{"formula": "Cs2PbCl2At2", "sg": "I4/mmm", "xc": "r2SCAN meta-GGA", "wavenumber of the lowest-lying optical phonon at the Brillouin zone centre (negative if imaginary) [cm-1]": 21.68, "mean electronic dielectric constant ε∞": 3.669, "polarization-averaged long-wavelength refractive index": 1.915}
{"formula": "ZnPSeS2", "sg": "C2/m", "xc": "PET-OMAD-S+D3(BJ) (machine-learned potential)", "wavenumber of the lowest-lying optical phonon at the Brillouin zone centre (negative if imaginary) [cm-1]": 43.79}